{"compound": "AuSbO2", "space_group": "R-3m", "method": "PW91", "formation enthalpy [eV per atom]": -0.6}
{"compound": "monoclinic In₂YAlN₄", "space_group": "Cm, No. 8", "method": "DFT (PBE)", "transverse elastic wave velocity in the polycrystal [km/s]": 3.026, "Debye temperature ΘD from the average sound velocity [K]": 408.1}
{"compound": "rhombohedral HfNb₂TiC₄", "space_group": "R3m, No. 160", "method": "DFT (r2SCAN)", "volume per atom [Å³/atom]": 11}
{"compound": "rhombohedral PbFe₂TiO₆", "space_group": "R3, No. 146", "method": "PET-OMat-S (machine-learned potential)", "remark": "without LO-TO splitting", "highest optical phonon frequency at Γ [cm^-1]": 635}
{"compound": "monoclinic CuZr", "space_group": "Cm, No. 8", "system": "-0.5% equibiaxial strain in (001)", "method": "DFT (PBEsol)", "mean density of states in a window of roughly ±0.2 eV centred on EF [states/eV per atom]": 0.986}
{"compound": "cubic Zn₄GeBr₄", "space_group": "P4̄3m, No. 215", "method": "DFT (PBE)", "remark": "without LO-TO splitting", "highest optical phonon frequency at Γ [cm^-1]": 203}
{"compound": "orthorhombic Pb₂TiSnO₆", "space_group": "Amm2, No. 38", "method": "DFT (PBEsol)", "remark": "without LO-TO splitting", "highest optical phonon frequency at Γ [cm^-1]": 769}
{"compound": "orthorhombic RbVOF₄", "space_group": "Pnma, No. 62", "method": "PBE+U", "magnetization M [μB per atom]": 0.0}
{"compound": "orthorhombic SnGeSe₄", "space_group": "Cmmm, No. 65", "method": "DFT (PBEsol)", "remark": "doubtful: it includes the strain energy of another functional's geometry", "formation enthalpy [eV per atom]": 0.0}
{"compound": "hexagonal LaRu₃Si₂", "space_group": "P6/mmm, No. 191", "system": "under uniaxial strain of +3% in the [0001] direction, other dimensions fixed", "method": "DFT (PBE)", "lowest optical phonon frequency at Γ (imaginary shown as negative) [cm^-1]": -55.33}
{"compound": "hexagonal thallium bismuth sulfide", "space_group": "P6₃/mmc, No. 194", "method": "DFT (LDA)", "formation enthalpy [eV per atom]": -0.5}
{"compound": "orthorhombic Au₄PbSnP₄", "space_group": "Amm2, No. 38", "system": "under biaxial strain of -2.25% in the (001) plane, other dimensions fixed", "method": "DFT (r2SCAN)", "strain energy [meV/atom]": 15.26, "average in-plane normal stress (+ tensile, − compressive) [GPa]": -5.546}